Calculated properties

When ThZr2O6 (space group P-1, #2) is calculated with DFT-r2SCAN, the rigidity modulus is 85 GPa and the Young's modulus E is 220 GPa.

When Y5SiTe4 (space group C2/m) is calculated with r2SCAN+rVV10, the rigidity modulus is 38 GPa and the Young's modulus E is 95 GPa.

When Ta3Au2C2 (space group P6_3/mmc, #194) is calculated with DFT-r2SCAN, the rigidity modulus is 71 GPa and the Young's modulus E is 193 GPa.

We ran r2SCAN+rVV10 on KTaN2 (space group P4/nmm, #129) and found that its rigidity modulus is 40 GPa and its Young's modulus E is 105 GPa.

We ran r2SCAN+rVV10 on AgMgAlS3 (space group Cc, #9) and found that its rigidity modulus is 19 GPa and its Young's modulus E is 53 GPa.

We ran DFT-r2SCAN on CaPbSb2O7 (space group Imma) and found that its rigidity modulus is 90 GPa and its Young's modulus E is 226 GPa.

When AuP5O13 (space group P2_1, #4) is calculated with r2SCAN+rVV10, the rigidity modulus is 25 GPa and the Young's modulus E is 64 GPa.

We ran DFT-r2SCAN on Zr9Sn4N6 (space group R-3m) and found that its rigidity modulus is 94 GPa and its Young's modulus E is 237 GPa.

When BeAu2O4 (space group P4/nmm, #129) is calculated with r2SCAN+rVV10, the rigidity modulus is 55 GPa and the Young's modulus E is 146 GPa.

When Zr11VO24 (space group P1) is calculated with r2SCAN+U, the rigidity modulus is 87 GPa and the Young's modulus E is 229 GPa.

We ran DFT-r2SCAN on AcVO4 (space group I4_1/amd, #141) and found that its rigidity modulus is 29 GPa and its Young's modulus E is 79 GPa.

When HfTi2Al (space group I4/mmm, #139) is calculated with DFT-r2SCAN, the rigidity modulus is 64.2 GPa and the Young's modulus E is 162 GPa.

We ran DFT-r2SCAN on Al3PSe3 (space group Cmc21) and found that its rigidity modulus is 32 GPa and its Young's modulus E is 81 GPa.

We ran DFT-r2SCAN on TiMoBC (space group Cmcm, #63) and found that its rigidity modulus is 189 GPa and its Young's modulus E is 464 GPa.

When NaBiSe2 (space group R-3m) is calculated with r2SCAN+rVV10, the rigidity modulus is 25 GPa and the Young's modulus E is 63 GPa.

When AgIn5Hf2(BO3)8 (space group R-3) is calculated with DFT-r2SCAN, the rigidity modulus is 57 GPa and the Young's modulus E is 151 GPa.

When Ag3S2O7 (space group P-1, #2) is calculated with DFT-r2SCAN, the rigidity modulus is 11 GPa and the Young's modulus E is 28 GPa.

We ran DFT-r2SCAN on CsBa7Ir12O36(O2) (space group R3, #146) and found that its rigidity modulus is 48 GPa and its Young's modulus E is 125 GPa.

When PbSb2O6-type SrSb2O6 (space group P-31m) is calculated with DFT-r2SCAN, the rigidity modulus is 50 GPa and the Young's modulus E is 130 GPa.

We ran DFT-r2SCAN on Sc6Ni15Si7 (space group R3m) and found that its rigidity modulus is 87 GPa and its Young's modulus E is 220 GPa.

We ran DFT-r2SCAN on CsMg4B3N6 (space group C2/m, #12) and found that its rigidity modulus is 26 GPa and its Young's modulus E is 71 GPa.

We ran r2SCAN+rVV10 on orthorhombic SiSe2 (space group Ibam) and found that its rigidity modulus is 7 GPa and its Young's modulus E is 18 GPa.

When HfZr3Fe4Ge2Si2 (space group Pmm2, #25) is calculated with DFT-r2SCAN, the rigidity modulus is 81 GPa and the Young's modulus E is 205 GPa.

We ran DFT-r2SCAN on Ni3In2Sb (space group P6/mmm, #191) and found that its rigidity modulus is 48 GPa and its Young's modulus E is 127 GPa.

We ran DFT-r2SCAN on TaWN2 (space group P-6m2, #187) and found that its rigidity modulus is 209 GPa and its Young's modulus E is 529 GPa.

We ran DFT-r2SCAN on InAl2N3 (space group Cmc2_1, #36) and found that its rigidity modulus is 104 GPa and its Young's modulus E is 262 GPa.

We ran r2SCAN+rVV10 on BaHgTe2 (space group Pa-3) and found that its rigidity modulus is 8 GPa and its Young's modulus E is 22 GPa.

When BaSr3Te2Se2 (space group P4/nmm, #129) is calculated with r2SCAN+rVV10, the rigidity modulus is 25 GPa and the Young's modulus E is 61 GPa.

We ran DFT-r2SCAN on LaHf2Ir2 (space group I4/mmm, #139) and found that its rigidity modulus is 32 GPa and its Young's modulus E is 89 GPa.

We ran DFT-r2SCAN on RaHf2N3 (space group P-3m1) and found that its rigidity modulus is 113 GPa and its Young's modulus E is 275 GPa.

When NiPtGeSi (space group Pmn2_1, #31) is calculated with DFT-r2SCAN, the rigidity modulus is 71 GPa and the Young's modulus E is 186 GPa.

When Ni8C (space group C2/m, #12) is calculated with DFT-PBEsol, the rigidity modulus is 67 GPa and the Young's modulus E is 184 GPa.